Computed values

Task: estimate the HSE06 on r2SCAN geometries result for an O atom (bonded to 3 In and 1 Zn; 3.26 Å from the defect) at an O vacancy holding two H (charge +2; as one H on metal and a hydroxyl; the missing O was bonded to 3 In and 1 Zn; nearest metals In at 2.1 Å, In at 2.1 Å, In at 2.6 Å, Zn at 2.7 Å and In at 3.6 Å) in In-Ga-Zn oxide (amorphous, 5:1:3 metal atomic ratio) (remark: such values missed their lab check; a learned potential made the glass; includes a lasting rearrangement of the glass).
Answer: quadrupole coupling C_Q of ¹⁷O -2.26 MHz

Task: estimate the harmonic transition-state theory on RPBE//rev-vdW-DF2 result for the reaction OH* → H* + O* on Al-terminated θ-CuAl2(001).
Answer: log10 of the forward rate constant in s⁻¹ (200 °C) 6.2, log10 of the forward rate constant in s⁻¹ (300 °C) 7.3, log10 of the forward rate constant in s⁻¹ (400 °C) 8.2 and log10 of the backward rate constant in s⁻¹ (300 °C, per site at unit coverages) 0.6

Task: estimate the DLPNO-CCSD(T)/CBS//B3LYP-D4 plus ωB97M-V/SMD solvation result for the SiHF(SiH3)2 + H2O reaction yielding SiF(OH)(SiH3)2 + H2 in water (1 mol dm⁻³ in pure water, undissociated forms, no explicit solvent) (remark: checked against only a few measurements).
Answer: Gibbs energy of reaction at 25 °C -73.1 kJ/mol

Q: What does transition-state theory on HSE06-D3(BJ)//r2SCAN+rVV10 give for the reaction Mo(CO)6 → Mo(CO)5* + CO at a full inhibitor layer of methanethiol (bound by MeSH + OH* → CH3S* + H2O; 4.5 per nm²), less one molecule per cell, on a-Al2O3 with a surface OH coverage of 7.2 per nm² (1.11 nm² supercell, gas pressure 10 Pa) (remark: not checked against measurements; from a constrained structure, not a true saddle; one patch of a glass that a learned potential made; the slab has a lower form; with estimated vibrations)?
A: The log10 of the rate constant of the reaction from the adsorbed state in s⁻¹ (250 °C) is -11.3.